compound & space group & system & theory & remark & result \\
\hline
thermal ALD of NiSi2 on its own Si-terminated (111) surface, Ni(EtCp)2 then SiH3N(CH3)2 & - & doses: 10 Pa for 2 s then 100 Pa for 10 s, with 5 s purges & a mean-field microkinetic model on r2SCAN+rVV10//rev-vdW-DF2 (worse than guessing on published processes) & this model missed its lab check; growth from the precursor alone may be false; the model has no sink for the precursor's carbon, so any that stays limits growth; saturation is unsure, as dense layers rebuild the surface; self-limited growth & net GPC (Ni, 200 °C) 1.1 atoms/nm²; net GPC (Si, 200 °C) 2.1 atoms/nm²; net GPC (Ni, 300 °C) 11 atoms/nm²; net GPC (Si, 300 °C) 23 atoms/nm² \\
F-terminated m-HfO2(-111) (18.3 F nm⁻²) & - & ligand transfer F* + TiCl4 → Cl* + TiFCl3, which hands Cl to a top Hf atom (originally bonded to 5 F and 3 O; already with 2 Cl in place of as many F; already 2.8 Å from its original site), 1.31 nm² cell & transition-state theory on ωB97M-V//r2SCAN+rVV10 & r2SCAN+rVV10 missed its lab check on barriers; a higher saddle may lie on the way; a ligand has nearly transferred in the adsorbed state; a lower path may exist; the barrier may be largely the molecule's release from another site; the starting surface has a lower form; the surface is metastable, as it has a lower form & lg(k/s⁻¹) at 150 °C, reactant already adsorbed -6.8; lg(k/s⁻¹) at 250 °C, reactant already adsorbed -3.2; lg(k/s⁻¹) at 350 °C, reactant already adsorbed -0.7 \\
shorted capacitor of tetragonal (P42/nmc) Hf0.5Zr0.5O2 (100) between O-ended IrO2(100) electrodes & - & 8 cation planes thick, ordered alloy, clamped to the polar phase's lattice, pseudocubic indices, fourfold axis in the plane along the polar phase's long axis, rutile IrO2 strained to fit the film, abrupt single-domain model & RPBE on r2SCAN+rVV10 geometries & not checked against measurements; an electrode reconstructed; the reference film became distorted at an interface & ΔE vs. the same capacitor with a polar film -5 meV per formula unit; interfacial and field component of the energy relative to the capacitor with a polar film -0.67 J m⁻² \\
α-cristobalite SiO2(101) slab with single (Q3) silanols at a coverage of 4.9 nm⁻² & - & B atom (in a molecule with no bond to the surface; bonded to 3 O) of intact adsorbed B(OEt)3, coverage 0.61 per nm² & HSE06 ΔSCF on r2SCAN+rVV10 geometries & its lab check passed, but had no case like this & B 1s binding energy (referenced to the vacuum level of the adsorbate-free surface, calibrated to one measured line) 198.49 eV \\
bixbyite In2O3 & Ia-3 & N on O's site next to a vacancy of O, net spin 1 μB at charge +2 and 0 μB at charge +1, in a metastable form at charge +1 & DD-r2SCAN + one-dimensional multiphonon theory with HSE06 coupling & one charge is never the lowest (negative U); depends on where the coupling is taken; such values missed their lab check badly, and real capture can be far faster & direct multiphonon-emission cross section for conduction-band electron capture at 300 K, q = +2 2.9e-15 cm² \\
single Cr adatom on monolayer h-BN & - & - & rev-vdW-DF2 & the same calculation in r2SCAN+rVV10 missed its lab check on metal adatoms & adatom adsorption energy E_ads (gas-phase atom as zero, negative if bound) -0.246 eV \\
Ti cluster with 6 atoms on Pt(111) & - & lowest heaped or upright form & r2SCAN+rVV10 & the heaped form may be barely stable, or a saddle & closest Ti···Ti contact within the cluster 2.45 Å; d_min(Pt_surf) 2.31 Å; cluster charge by Bader (QTAIM) partitioning 5.04 e; m_s of the cluster (Hirshfeld, net) 2.9 μB; adhesion energy of the cluster to the support, without cluster relaxation energy (positive = attractive) 22.09 eV \\
interstitial O near the interface of HfO2 on GaN(0001) & - & 4.4 Å into the amorphous HfO2 from interface 2, the N face, (000-1), of GaN against HfO2, bonded to 3 Hf + 1 O at charge 0, bonded to 4 Hf at charge -2 & hybrid DFT (HSE06) & one site in one model; includes a wider rearrangement of the stack; not converged with the cell's size; this method missed its lab check & disproportionation energy U_eff for 2 D^q → D^(q+1) + D^(q−1), q = -1 -0.76 eV \\
a-In–Ga–Zn–O with cation ratio In:Ga:Zn = 2:3:1 & - & Ga atom (bonded to 4 O at 1.85 to 1.87 Å), defect-free, quenched sample 3 & HSE06 on r2SCAN geometries & such values missed their lab check; a learned potential made the glass & C_Q (e²qQ/h) of ⁷¹Ga 25.9 MHz \\
the reaction RhCp(CO)2* → RhCp(CO)* + CO* on Rh(111) precovered with 7.6 CO per nm² & - & 1.57 nm² cell & harmonic transition-state theory on r2SCAN+rVV10//rev-vdW-DF2 & the same calculation in rev-vdW-DF2 missed its lab check on clean surfaces' barriers; the slab's lower magnetic state isn't used; may be too fast, as any rise to the separated fragments isn't counted & 200 °C forward rate constant, log10(k/s⁻¹) 12.5; 300 °C forward rate constant, log10(k/s⁻¹) 12.5; 400 °C forward rate constant, log10(k/s⁻¹) 12.6; base-10 logarithm of the reaction probability per incident gas molecule at 300 °C, if not blocked by the layer 0.0 \\
t-phase ZrO2 (P42/nmc) with 3.12% Zn (cation-site basis) and 1.56% compensating O vacancies (O-site basis) & - & clamped to the polar phase's (111) plane at +2% biaxial strain, in its own lowest orientation, one quasi-random Zr31ZnO63 cell & HSE06 on r2SCAN+rVV10 geometries & the same calculation in r2SCAN+rVV10 missed its lab check; the tetragonal cell is distorted, and is tetragonal only on average & energy difference from the polar Pca2_1 film, E − E_film(Pca2_1) 0.3 meV per formula unit \\
amorphous Ga2O3 & - & Ga atom (bonded to 4 O; 3.34 Å from the defect) at interstitial H (charge +1; as a hydroxyl; nearest metals Ga at 2.4 Å, Ga at 2.4 Å, Ga at 2.8 Å, Ga at 3.0 Å and Ga at 3.3 Å) & DFT (r2SCAN) & not checked against measurements; a learned potential made the glass; without the cell's charged background, about 0.2 eV higher per unit of positive charge; with the core hole its sign may differ & Ga 1s BE shift (initial state only) vs. mean Ga BE of the defect-free film 0.23 eV; Ga 1s binding energy shift in the initial-state approximation, relative to the same atom without the defect 0.10 eV \\
SiF2CH3(ads) → CH3(ads) + SiF2(ads) on mixed-terminated (Si/Ti) Ti5Si3(0001) & - & - & RPBE//rev-vdW-DF2 & the program warned about an electronic state & forward activation barrier from the adsorbed reactant 1.61 eV \\
amorphous MgSiO3 & - & one He atom, at one cell's lowest site, centred 2.52 Å from the nearest atom of the undisturbed glass, closest contact He to Mg 2.49 Å & rev-vdW-DF2 on r2SCAN+rVV10 geometries & not checked against measurements; a learned potential made the glass; bonds of the glass change & solution energy E_sol (gas-phase reference, negative = bound) 0.04 eV \\
Si0.5Ge0.5(100), with OH on each dimer's Si and H on its Ge, on alternate sides of the row & - & etch step (*Ge)2(*GeH)Si(OH) + HF(g) + HF(g) → (*Ge)2(*GeH)SiF + HF(g) + H2O(g) (HF replacing OH, with a second HF as the proton's relay), at the Si that starts bonded to O at 1.66, Ge at 2.39, Ge at 2.39 and Ge at 2.46 Å, whose 1.66 Å bond breaks, 1.22 nm² cell & r2SCAN+rVV10 & not checked against measurements; one random arrangement of the alloy & co-adsorption energy of the two reactant molecules (negative if bound) -1.43 eV \\
a free-standing (101) film of 6 cation layers cut from tetragonal (P42/nmc) ZrO2 & - & indexed on a 3.6 × 3.6 × 5.2 Å cell, with 2 H2O taken up on each face, doped with 2 La for Zr and 1 O vacancy per 45 Å² cell, dopants in the second cation layer & r2SCAN+rVV10 & not checked against measurements; includes a lasting rearrangement of the host & average effective coordination number of La 7.7; mean La bond distance 2.439 Å; average atoms-in-molecules (AIM) charge on lanthanum 2.14 e; distance between the two closest La atoms 3.60 Å; minimum distance between La and the oxygen vacancy 3.98 Å; average change in bond vectors far from the dopants 0.02 Å \\
Hf0.5Zr0.5O2:Al,P (3.12 and 3.12 cat%, respectively) in the monoclinic P21/c phase & - & stress-free, one quasi-random Hf15Zr15AlPO64 cell & hybrid DFT (HSE06) & not checked against measurements & calculated electronic band gap (counting any defect levels) 5.5 eV \\
trigonal Ta2N & P-3m1, no. 164 & freestanding (0001) thin film (t = 0.49 nm), 3 atomic layers, both faces Ta-terminated and cut 1.26 Å above the next N layer, 300 K, current along [1-100] & RPBE on rescaled r2SCAN geometries & not checked against measurements & ballistic conductance per unit width at E − E_F = -0.2 eV 5.16 G₀/nm; ballistic conductance per unit width at E − E_F = -0.1 eV 5.39 G₀/nm; ballistic conductance per unit width at E − E_F = +0.1 eV 6.11 G₀/nm; ballistic conductance per unit width at E − E_F = +0.2 eV 6.43 G₀/nm \\
polar orthorhombic (Pca21) ZrO2 with Sr on 3.12% of the cation sites and Nb on 6.25% of the cation sites & - & stress-free, one quasi-random Zr29Nb2SrO64 cell, uniform polarization reversal with the polar and spacer layers swapping roles & DFT (LDA) & not checked against measurements & activation barrier for ferroelectric switching 32.6 meV per formula unit; energy difference between the reversed and initial states at fixed dopant positions -0.2 meV per formula unit; spontaneous polarization P_s (half the switched charge along c) 56.6 μC/cm² \\
4H-SiC & - & complex formed by Si-site vanadium and Si-site Be, 4H polytype, charge 0, spin 1/2, on the hexagonal site of Si and the quasi-cubic site of Si, about C1 symmetry, nucleus: Si with 4 C at 1.86 to 1.90 Å, 1.86 Å from the atom with the most spin, the 2nd highest in isotropic coupling's size of 3 such & PBEsol on HSE06 geometries & the isotropic part lacks core polarization & ²⁹Si isotropic hyperfine coupling constant 16.1 MHz; ²⁹Si anisotropic hyperfine parameter b (with A∥ = a + 2b) 0.25 MHz \\
the reaction TiCpCl3(g) + 3 Al(C2H5)3(g) → TiAl(s) + AlCp(g) + AlCl3(g) + 9 C2H4(g) + 9/2 H2(g) & - & - & optB88-vdW//rev-vdW-DF2 & this method missed its lab check, putting depositions too far uphill & reaction energy without zero-point or thermal corrections 9.82 eV; Δ_rG at 200 °C, p_i = 1 bar for every gas 1.38 eV; Δ_rG at 300 °C, p_i = 1 bar for every gas -0.10 eV; Δ_rG at 400 °C, p_i = 1 bar for every gas -1.56 eV \\
Ga-Zn-O in the amorphous phase (Ga:Zn at. ratio 1:2) & - & Zn atom (bonded to 4 O; 3.48 Å from the defect) at an O vacancy (charge +2; the missing O was bonded to 2 Ga and 2 Zn; nearest metals Zn at 2.1 Å, Ga at 2.2 Å, Ga at 2.5 Å, Zn at 2.6 Å and Zn at 3.1 Å) & HSE06 on r2SCAN geometries & such values missed their lab check; a learned potential made the glass; includes a lasting rearrangement of the glass & ⁶⁷Zn quadrupole coupling C_Q (eQV_zz/h) 32.4 MHz \\
regular C-C bond with an added F atom near the SiO2/polar-face 4H-SiC interface (model 4) & - & 1.1 Å into the 4H-SiC from interface 1, the Si face, (0001), of 4H-SiC against SiO2 & DFT (r2SCAN) & one site in one model; the passivant doesn't stay bonded at the defect; its depth differs with its charge; not checked against measurements & energy gained by moving F from an interstitial site 7.2 Å into 4H-SiC to the bound site, E_F at the gap centre of 4H-SiC 2.84 eV; binding energy (bound if positive) versus interstitial F at a depth of 7.2 Å in 4H-SiC, Fermi energy at the CBM of 4H-SiC 2.84 eV \\
amorphous In-Ga-Zn oxide (In:Ga:Zn = 3:1:2) & - & hydroxyl's O at interstitial H (charge -1; with two electrons trapped on metals) & HSE06 ΔSCF on r2SCAN geometries & a learned potential made the glass; without the cell's charged background, about 0.2 eV higher per unit of positive charge; most sites may ionize in a larger cell; some sites aren't minima in HSE06; some sites include a lasting rearrangement of the glass; most sites are probably less stable than at charge +1 & average O 1s binding energy shift of 28 sites with respect to the O average in the defect-free film 1.28 eV; O 1s core-level binding energy shift relative to the O average in the defect-free film (minimum over 28 sites) 0.37 eV; highest O 1s core-level shift among 28 sites, relative to the mean O 1s binding energy of the defect-free film 2.40 eV; O 1s core-level shift (CLS) from the mean O 1s binding energy of the defect-free film, averaged over the 8 sites with 2 In and 1 Zn nearest neighbours 1.37 eV; O 1s core-level shift (CLS) from the mean O 1s binding energy of the defect-free film, averaged over the 5 sites with 1 In and 1 Ga nearest neighbours 1.45 eV; ΔE_B(O 1s) relative to the O average in the defect-free film (mean of the 3 sites coordinated to 1 In, 1 Ga and 1 Zn) 1.92 eV \\